Calculated properties

Calculations on NbO<sub>4</sub>V (space group Cmmm) with PBEsol yield a unit-cell parameter a of 6.571 Å, a cell length b of 6.664 Å, a c-axis lattice parameter of 2.952 Å, a mass density of 5.340 g/cm3, an average nearest-neighbor distance of 1.970 Å and an average bond length from V to its 6 closest atoms of 1.965 Å.
With LDA, we obtain for Si substituting for B in a sheet of AlBN2 (1 in 8) a unit-cell parameter a of 2.792 Å, a cell length b of 4.971 Å, a thickness d from the bottommost to the topmost atom of 0.000 Å, a mean dopant–neighbour distance over the 3 closest atoms of 1.737 Å and a ΔA<sub>atom</sub>/A<sub>atom</sub> of 2.144 %.
With PBEsol, we obtain for the point defect I_Te in Cd₃SSeTe (space group P3m1) (1 out of 4) a unit-cell parameter a of 4.354 Å, a c-axis lattice parameter of 10.76 Å, a mean dopant–neighbour distance over the 4 closest atoms of 2.990 Å and a relative change in volume per atom of 1.708 %.
With PBEsol, we obtain for the point defect Mo<sub>Hf</sub> in HfZr (space group P-6m2) (site fraction 1/18) a unit-cell parameter a of 3.157 Å, a c-axis lattice parameter of 5.047 Å, a mean dopant–neighbour distance over the 12 closest atoms of 3.092 Å and a relative change in volume per atom of -1.037 %.
Calculations on GaIn<sub>3</sub>Se<sub>2</sub>Te<sub>2</sub> (space group P3m1) with PBE+D3(BJ) yield a unit-cell parameter a of 4.104 Å and a c-axis lattice parameter of 16.89 Å.
With r2SCAN, we obtain for the point defect Na<sub>Hf</sub> (site 3 of 4) in Hf<sub>4</sub>IrSi<sub>8</sub>Ti<sub>2</sub>Zr (space group Pm) (12.5% Na-doped) a unit-cell parameter a of 6.723 Å, a cell length b of 3.762 Å, a c-axis lattice parameter of 10.19 Å, a mean dopant–neighbour distance over the 7 closest atoms of 2.739 Å and a relative change in volume per atom of 0.567 %.
With PBEsol, we obtain for AsIn<sub>3</sub>PSb (space group Imm2) a unit-cell parameter a of 4.351 Å, a cell length b of 4.352 Å, a c-axis lattice parameter of 18.40 Å, a mass density of 5.453 g/cm3, an average nearest-neighbor distance of 2.633 Å and a minimum interatomic distance of 2.583 Å.
Calculations on Zn substituting for Fe in FeI2 (space group P-3m1) (1 in 8) with rev-vdW-DF2 yield a unit-cell parameter a of 3.984 Å, a c-axis lattice parameter of 6.619 Å, a mean dopant–neighbour distance over the 6 closest atoms of 2.832 Å and a relative change in volume per atom of 1.162 %.
Calculations on the point defect Fe<sub>Cu</sub> (next to 2 Ag, 6 Cu and 4 Sn) in AgCu<sub>2</sub>Sn (space group P2<sub>1</sub>/m) (25% Fe-doped) with LDA yield a unit-cell parameter a of 4.772 Å, a cell length b of 4.312 Å, a c-axis lattice parameter of 5.703 Å, a mean dopant–neighbour distance over the 12 closest atoms of 2.695 Å and a relative change in volume per atom of -0.856 %.
Calculations on CCdSiTe (space group P3m1) with PBEsol yield a unit-cell parameter a of 3.859 Å and a c-axis lattice parameter of 6.761 Å.
With PBE+D3(BJ), we obtain for the point defect Cr<sub>Mo</sub> in MoSe<sub>4</sub>W (space group P-6m2) (-1.2% biaxial strain in the (0001) plane, 1/4 doping) (remark: doubtful) a unit-cell parameter a of 3.240 Å, a c-axis lattice parameter of 12.78 Å, a mean dopant–neighbour distance over the 6 closest atoms of 2.446 Å and a relative change in volume per atom of -0.330 %.
Calculations on the point defect In<sub>Mn</sub> in K<sub>6</sub>MnO<sub>4</sub> (space group P6<sub>3</sub>mc) (site fraction 1/4) with PBEsol yield a unit-cell parameter a of 8.619 Å, a c-axis lattice parameter of 6.529 Å, a mean dopant–neighbour distance over the 4 closest atoms of 2.100 Å and a relative change in volume per atom of 3.096 %.
With r2SCAN, we obtain for Cu substituting for Zr in HfZrO4 (space group Cmmm) (1 in 4) a unit-cell parameter a of 6.798 Å, a cell length b of 6.824 Å, a c-axis lattice parameter of 3.195 Å, a mean dopant–neighbour distance over the 6 closest atoms of 2.018 Å and a relative change in volume per atom of -2.291 %.
Calculations on the point defect O<sub>N</sub> in Li3N-type NNa<sub>3</sub> (8.33% O-doped) with r2SCAN yield a unit-cell parameter a of 4.397 Å, a c-axis lattice parameter of 4.728 Å, a mean dopant–neighbour distance over the 8 closest atoms of 2.502 Å and a relative change in volume per atom of -0.134 %.
With PBE+D3(BJ), we obtain for the point defect As<sub>Se</sub> (site 4 of 4) in In<sub>3</sub>S<sub>2</sub>SbSe<sub>4</sub> (space group Cm) (25% As-doped) a unit-cell parameter a of 6.844 Å, a cell length b of 3.909 Å, a c-axis lattice parameter of 18.38 Å, a mean dopant–neighbour distance over the 3 closest atoms of 2.694 Å and a relative change in volume per atom of -2.110 %.
Calculations on the point defect I<sub>Se</sub> (site 1 of 3) in HfPtSe<sub>3</sub>Te (space group Pm) (16.7% I-doped) with r2SCAN+D3(BJ) yield a unit-cell parameter a of 6.316 Å, a cell length b of 3.808 Å, a c-axis lattice parameter of 6.325 Å, a mean dopant–neighbour distance over the 3 closest atoms of 2.847 Å and a relative change in volume per atom of 4.927 %.
With PBEsol, we obtain for the point defect Sb<sub>Si</sub> in Si<sub>2</sub>Sr (space group P-3m1) (site fraction 1/18) a unit-cell parameter a of 4.001 Å, a c-axis lattice parameter of 5.041 Å, a mean dopant–neighbour distance over the 3 closest atoms of 2.653 Å and a relative change in volume per atom of 2.389 %.
Calculations on AlCu<sub>2</sub>InO<sub>4</sub> (space group C2/m) with PBEsol yield a unit-cell parameter a of 11.52 Å, a cell length b of 3.053 Å, a c-axis lattice parameter of 5.425 Å, a mass density of 5.855 g/cm3, an average nearest-neighbor distance of 1.887 Å and a ∠(a, c) of the conventional cell of 98.25 deg.
Calculations on Y substituting for Hf in monoclinic HfO2 (space group P21/c) (25% Y) with PBE yield a unit-cell parameter a of 5.301 Å, a cell length b of 5.274 Å, a c-axis lattice parameter of 5.398 Å, a mean dopant–neighbour distance over the 7 closest atoms of 2.291 Å and a relative change in volume per atom of 4.792 %.
With PBEsol, we obtain for GaIn<sub>2</sub>N<sub>4</sub>Sc (space group R-3m) a unit-cell parameter a of 3.195 Å, a c-axis lattice parameter of 31.02 Å, a mass density of 7.274 g/cm3, an average nearest-neighbor distance of 2.226 Å and a minimum interatomic distance of 2.180 Å.
Calculations on the point defect Al<sub>Zn</sub> in O<sub>3</sub>SiZn (space group Imm2) (25% Al-doped) with PBE yield a unit-cell parameter a of 2.792 Å, a cell length b of 11.49 Å, a c-axis lattice parameter of 6.060 Å, a mean dopant–neighbour distance over the 4 closest atoms of 1.786 Å and a relative change in volume per atom of 5.930 %.
Calculations on half-Heusler MgPtSb (space group F-43m) with PBE yield a unit-cell parameter a of 6.349 Å, a mass density of 8.853 g/cm3, an average nearest-neighbor distance of 2.749 Å and a minimum interatomic distance of 2.749 Å. Experimentally, it has a = 6.263 Å (filled zincblende type).
With r2SCAN, we obtain for HfSb<sub>2</sub>Sr (space group R-3m) a unit-cell parameter a of 4.290 Å and a c-axis lattice parameter of 22.66 Å.
Calculations on the point defect Al<sub>Si</sub> (next to 6 Co, 1 Ru and 6 Si) in Co<sub>3</sub>RuSi<sub>4</sub> (space group R3) (25% Al-doped) with PBEsol yield a unit-cell parameter a of 6.317 Å, a c-axis lattice parameter of 7.971 Å, a mean dopant–neighbour distance over the 13 closest atoms of 2.602 Å and a relative change in volume per atom of 2.160 %.